Within LAK, Al6P4SbAs [#6] (remark: doubtful) is found to have a mean electron mass of 0.33 m_e.